{"formula": "A15 Nb3Rh", "observed": "band gap 0 eV (A15, a metal, no gap)", "xc": "HSE12s", "theoretical E_gap [eV]": 0.00}
{"formula": "V3Zn3Al", "sg": "P63/m", "case": "(0001) surface, 8.7 Å film", "xc": "DFT (r2SCAN)", "average nearest-neighbour interatomic distance [Å]": 2.575, "slab thickness between the outermost nuclei [Å]": 6.913, "min. internuclear distance [Å]": 2.461}
{"formula": "CoSn", "case": "(10-10)-oriented film, roughly 10 Å in thickness, outermost Sn sites occupied by Pb", "xc": "hybrid DFT (HSE06)", "DOS spin polarization near E_F [%]": 4.02, "largest on-site spin moment [μ_B]": 1.603}
{"formula": "SrZn2InGa", "sg": "I4mm", "case": "neutral Zn-on-Sr antisite, 25-atom cell", "xc": "r²SCAN+SOC", "density of states N(E) averaged over approximately E_F ± 0.4 eV [states/eV per atom]": 0.338}
{"formula": "Mg2Rh2Si", "sg": "P4/mbm", "xc": "DFT (r2SCAN)", "formation enthalpy [eV atom⁻¹]": -0.69}
{"formula": "Rh2NiIn3(10-10) surface", "sg": "P-3m1", "case": "11.6 Å thick layer", "xc": "hybrid DFT (HSE06)", "E_vac − E_F [eV]": 4.17}
{"formula": "La6Pt4CuAuIn6", "sg": "P-62m", "xc": "DFT-PBEsol", "formation enthalpy [eV atom⁻¹]": -0.86}
{"formula": "ordered In0.625Ga0.375As0.5Sb0.5", "sg": "P1", "case": "As_Ga[0] defect (site 2 of 3), simulation box of 32 atoms", "xc": "hybrid DFT (HSE06)", "theoretical electronic gap between occupied and empty levels [eV]": 0.000}